First-principles data

nickel phosphide (NiP$_{2}$) (No. 58) by DFT-LDA => near-Fermi-level density of states (DOS, window half-width ≈ 0.2 eV) 0.238 states/eV per atom